When ordered In0.5Ga0.5P0.75As0.25 (Amm2, #38) is calculated with vdW-DF-cx, the energy relative to the composition-weighted average of In4P3As and Ga4P3As in their Amm2 forms is 21.95 meV per atom. We ran revPBE+D3(BJ) on ordered In0.75Ga0.25P0.75As0.25 (Pm, #6) (remark: doubtful: it includes the strain energy of another functional's geometry) and found that its energy relative to the composition-weighted average of In4P3As and Ga4P3As in their Amm2 forms is 19.06 meV per atom.